DFT results

1. monoclinic Co3O5 (space group #15), element: O: r2SCAN+U principal EFG component Vzz at O -6.84 10²¹ V/m², ηQ(O) 0.37, ¹⁷O quadrupole coupling constant CQ 4.23 MHz, ¹⁷O NQR frequency of the ±3/2 ↔ ±5/2 transition 1.24 MHz